Calculated properties

r2SCAN gives Mg<sub>5</sub>La<sub>6</sub>Sb in Cmmm, No. 65 a bulk elastic modulus of 38 GPa.

r2SCAN gives CuPt<sub>2</sub>Ca<sub>2</sub> in Immm, No. 71 a bulk elastic modulus of 92 GPa.

r2SCAN predicts that Pt<sub>5</sub>Mg in Cmmm, No. 65 has a bulk elastic modulus of 226 GPa.

r2SCAN predicts that HoNiSb in F-43m has a bulk elastic modulus of 102 GPa.

r2SCAN gives CuPdScY in Amm2, No. 38 a bulk elastic modulus of 86 GPa.

r2SCAN gives Pt<sub>2</sub>PdSrGe<sub>2</sub> in P-3m1, No. 164 a bulk elastic modulus of 104 GPa.

r2SCAN predicts that Bi<sub>2</sub>RhMg<sub>6</sub> in P-62m, No. 189 has a bulk elastic modulus of 48 GPa.

r2SCAN predicts that ZnRu<sub>2</sub>Hf<sub>3</sub> in P4/mmm, No. 123 has a bulk elastic modulus of 174 GPa.

r2SCAN gives Ta<sub>2</sub>S<sub>3</sub> in P2<sub>1</sub>/m, No. 11 a bulk elastic modulus of 95 GPa.

r2SCAN predicts that SnRhNiMg in F-43m, No. 216 has a bulk elastic modulus of 146 GPa.

r2SCAN predicts that Al<sub>6</sub>Pt<sub>4</sub>Ca in P-6m2, No. 187 has a bulk elastic modulus of 143 GPa.

r2SCAN gives Sc8GeTe4Se3 in R-3m a bulk elastic modulus of 75 GPa.